crystal & space group & theory & remark & result \\
\hline
NaGaCl4 & P212121 & r²SCAN+rVV10 and r²SCAN & signs depend on the cell's orientation & piezoelectric modulus e14 -0.01 C m⁻²; piezoelectric modulus e25 0.03 C m⁻²; piezoelectric modulus e36 0.12 C m⁻² \\
LaBiAl2O6 & Imm2 & r2SCAN & signs depend on the cell's orientation & piezoelectric modulus e15 2.39 C m⁻²; piezoelectric modulus e24 0.86 C m⁻²; piezoelectric modulus e31 1.94 C m⁻²; piezoelectric modulus e32 1.25 C m⁻²; piezoelectric modulus e33 3.04 C m⁻² \\
ordered MgTe0.2Se0.8 & P3m1 & r²SCAN+rVV10 and r²SCAN & signs depend on the cell's orientation & piezoelectric modulus e15 0.15 C m⁻²; piezoelectric modulus e22 -0.03 C m⁻²; piezoelectric modulus e31 0.18 C m⁻²; piezoelectric modulus e33 -0.47 C m⁻² \\
ordered Mg0.5Zn0.5O & I-42d & r2SCAN & signs depend on the cell's orientation & piezoelectric modulus e14 0.79 C m⁻²; piezoelectric modulus e36 0.77 C m⁻² \\
SrMgSF2 & P4mm & r2SCAN & signs depend on the cell's orientation & piezoelectric modulus e15 -0.11 C m⁻²; piezoelectric modulus e31 -0.23 C m⁻²; piezoelectric modulus e33 1.14 C m⁻² \\
Pb2TiO(SeO3)2ClF & P21 & r2SCAN & signs depend on the cell's orientation & piezoelectric modulus e34 -0.06 C m⁻²; piezoelectric modulus e36 0.00 C m⁻² \\
MgGa2Te3Se & P1 & r²SCAN+rVV10 and r²SCAN & signs depend on the cell's orientation & piezoelectric modulus e31 -0.01 C m⁻²; piezoelectric modulus e32 -0.02 C m⁻²; piezoelectric modulus e33 -0.01 C m⁻²; piezoelectric modulus e34 0.03 C m⁻²; piezoelectric modulus e35 0.02 C m⁻²; piezoelectric modulus e36 -0.12 C m⁻² \\
ordered HfSe1.5S1.5 & Pm & r²SCAN+rVV10 and r²SCAN & signs depend on the cell's orientation & piezoelectric modulus e31 0.02 C m⁻²; piezoelectric modulus e32 0.02 C m⁻²; piezoelectric modulus e33 0.04 C m⁻²; piezoelectric modulus e35 0.00 C m⁻² \\
BiNiB3O7 & Aem2 & r²SCAN+U and HSE06 & signs depend on the cell's orientation & piezoelectric modulus e15 0.48 C m⁻²; piezoelectric modulus e24 0.86 C m⁻²; piezoelectric modulus e31 0.93 C m⁻²; piezoelectric modulus e32 1.32 C m⁻²; piezoelectric modulus e33 1.41 C m⁻² \\
Sb6O5F8 & P1 & r²SCAN+rVV10 and r²SCAN & signs depend on the cell's orientation & piezoelectric modulus e31 -0.45 C m⁻²; piezoelectric modulus e32 -0.21 C m⁻²; piezoelectric modulus e33 -1.01 C m⁻²; piezoelectric modulus e34 -0.26 C m⁻²; piezoelectric modulus e35 -0.17 C m⁻²; piezoelectric modulus e36 0.09 C m⁻² \\
NaCaSiO3(OH) & P21 & r2SCAN & signs depend on the cell's orientation & piezoelectric modulus e34 0.04 C m⁻²; piezoelectric modulus e36 0.09 C m⁻² \\
monoclinic Li6PS5I & - & r2SCAN & signs depend on the cell's orientation & piezoelectric modulus e31 0.06 C m⁻²; piezoelectric modulus e32 0.17 C m⁻²; piezoelectric modulus e33 -0.27 C m⁻²; piezoelectric modulus e35 -0.08 C m⁻² \\
ordered CuAlSe1.5S0.5 & C2 & r2SCAN & signs depend on the cell's orientation & piezoelectric modulus e34 0.08 C m⁻²; piezoelectric modulus e36 0.04 C m⁻² \\
Ag2HgSiSe2S2 & C2 & r2SCAN & signs depend on the cell's orientation & piezoelectric modulus e14 -0.16 C m⁻²; piezoelectric modulus e16 0.24 C m⁻²; piezoelectric modulus e21 -0.01 C m⁻²; piezoelectric modulus e22 -0.22 C m⁻²; piezoelectric modulus e23 -0.41 C m⁻²; piezoelectric modulus e25 -0.38 C m⁻² \\
ZnBe2Te3 & Cc & r2SCAN & signs depend on the cell's orientation & piezoelectric modulus e11 0.14 C m⁻²; piezoelectric modulus e12 -0.14 C m⁻²; piezoelectric modulus e13 0.00 C m⁻²; piezoelectric modulus e15 0.10 C m⁻²; piezoelectric modulus e24 0.09 C m⁻²; piezoelectric modulus e26 -0.13 C m⁻² \\
In4AsP3 & P-43m & r²SCAN+rVV10 and r²SCAN & signs depend on the cell's orientation & piezoelectric modulus e14 -0.01 C m⁻² \\
Ba2SiSe5 & Cm & r²SCAN+rVV10 and r²SCAN & signs depend on the cell's orientation & piezoelectric modulus e11 0.21 C m⁻²; piezoelectric modulus e12 0.12 C m⁻²; piezoelectric modulus e13 0.21 C m⁻²; piezoelectric modulus e15 -0.13 C m⁻²; piezoelectric modulus e24 -0.26 C m⁻²; piezoelectric modulus e26 -0.45 C m⁻² \\
CsCa(NO2)3 & R3 & r2SCAN & signs depend on the cell's orientation & piezoelectric modulus e11 -0.06 C m⁻²; piezoelectric modulus e14 -0.02 C m⁻²; piezoelectric modulus e15 -0.05 C m⁻²; piezoelectric modulus e22 0.03 C m⁻²; piezoelectric modulus e31 -0.02 C m⁻²; piezoelectric modulus e33 0.01 C m⁻² \\
Zn2MoO4(TeO3) & P2_1 & r2SCAN & signs depend on the cell's orientation & piezoelectric modulus e14 0.32 C m⁻²; piezoelectric modulus e16 -0.07 C m⁻²; piezoelectric modulus e21 0.11 C m⁻²; piezoelectric modulus e22 -0.13 C m⁻²; piezoelectric modulus e23 0.23 C m⁻²; piezoelectric modulus e25 0.21 C m⁻² \\
CsB3O5 & P2_12_12_1 & r2SCAN & signs depend on the cell's orientation & piezoelectric modulus e14 0.02 C m⁻²; piezoelectric modulus e25 -0.09 C m⁻²; piezoelectric modulus e36 -0.13 C m⁻² \\
BaCoRhO6 & P1 & r²SCAN+U and HSE06 & signs depend on the cell's orientation & piezoelectric modulus e21 0.10 C m⁻²; piezoelectric modulus e22 -0.19 C m⁻²; piezoelectric modulus e23 -0.02 C m⁻²; piezoelectric modulus e24 -0.01 C m⁻²; piezoelectric modulus e25 0.20 C m⁻²; piezoelectric modulus e26 0.03 C m⁻² \\
Ba3MgTiWO9 & P6_3mc & r2SCAN & signs depend on the cell's orientation & piezoelectric modulus e15 -0.03 C m⁻²; piezoelectric modulus e31 -0.02 C m⁻²; piezoelectric modulus e33 0.30 C m⁻² \\
ordered Sn0.75Ge0.25Se & Pm & r²SCAN+rVV10 and r²SCAN & signs depend on the cell's orientation & piezoelectric modulus e11 0.31 C m⁻²; piezoelectric modulus e12 0.10 C m⁻²; piezoelectric modulus e13 -0.03 C m⁻²; piezoelectric modulus e15 -0.07 C m⁻²; piezoelectric modulus e24 -0.01 C m⁻²; piezoelectric modulus e26 0.26 C m⁻² \\
MnTi3V2(PO4)6 & R3 & r²SCAN+U and HSE06 & signs depend on the cell's orientation & piezoelectric modulus e11 0.09 C m⁻²; piezoelectric modulus e14 -0.02 C m⁻²; piezoelectric modulus e15 -0.13 C m⁻²; piezoelectric modulus e22 -0.02 C m⁻²; piezoelectric modulus e31 -0.20 C m⁻²; piezoelectric modulus e33 -0.68 C m⁻² \\